With r²SCAN with HSE06 band edges, we obtain for a film of TaN on CdSe (0001) (remark: this method failed a lab check: a barrier's change between two contacts on one III–V crystal; this method failed a lab check: a barrier's change between two nitrides or other such compounds on Si or Ge) a Φ$_{Bn}$ of 0.136 eV and a Φ$_{Bp}$ of 1.28 eV.